DFT results

compound; space group; case; method; remark; specific surface energy [J m⁻²]
cubic NaPF6; Fm-3m, cubic; (210) surface; r2SCAN meta-GGA; -; 0.20
cubic TiBe; Pm-3m, cubic; (210) surface; r2SCAN meta-GGA; -; 2.83
orthorhombic Sr2NiRh2; Cmce, orthorhombic; (021) surface; DFT (PBEsol); -; 0.94
trigonal CaSiTeO6; P312, trigonal; (10-11) surface; r2SCAN meta-GGA; may be polar; 1.21
Bi2Ge2Se5; P-3m1; (0001) surface; r²SCAN+rVV10; -; 0.15
monoclinic MgAl4O7; C2/c, monoclinic; (100) surface; r2SCAN meta-GGA; -; 0.69
CaAl2O4; P21; (100) surface; r2SCAN meta-GGA; -; 1.39
tetragonal AgCuI2; I-42d, tetragonal; (111) surface; r²SCAN+rVV10; -; 0.22